DFT results

compound & space group & theory & result \\
\hline
K$_2$InGaO$_4$ & I$\bar{4}$, tetragonal & r2SCAN meta-GGA & magnitude of e²qQ/h at the Ga site 17.1 MHz; highest zero-field quadrupole resonance frequency of the Ga nuclei 8.57 MHz; EFG tensor eigenvalue V$_{zz}$ for O 7.37 ×10²¹ V/m²; (V$_{xx}$ − V$_{yy}$)/V$_{zz}$ at the O site 0.41; magnitude of e²qQ/h at the O site 4.56 MHz; highest zero-field quadrupole resonance frequency of the O nuclei 1.33 MHz \\
Zr$_2$InB$_2$ & Cmmm, orthorhombic & r2SCAN meta-GGA & magnitude of e²qQ/h at the In site 81.7 MHz; highest zero-field quadrupole resonance frequency of the In nuclei 13.4 MHz; EFG tensor eigenvalue V$_{zz}$ for B 0.63 ×10²¹ V/m²; (V$_{xx}$ − V$_{yy}$)/V$_{zz}$ at the B site 0.69; magnitude of e²qQ/h at the B site 0.619 MHz; highest zero-field quadrupole resonance frequency of the B nuclei 0.334 MHz \\
Y$_3$ZnGa$_3$Ge$_2$ & P$\bar{6}$2m, hexagonal & r2SCAN meta-GGA & magnitude of e²qQ/h at the Ge site 52.0 MHz; highest zero-field quadrupole resonance frequency of the Ge nuclei 8.66 MHz \\
Cu2ZnF8 & P4/mcc & r2SCAN meta-GGA & magnitude of e²qQ/h at the Cu site 128 MHz; highest zero-field quadrupole resonance frequency of the Cu nuclei 64.0 MHz; EFG tensor eigenvalue V$_{zz}$ for F 20.5 ×10²¹ V/m²; (V$_{xx}$ − V$_{yy}$)/V$_{zz}$ at the F site 0.28 \\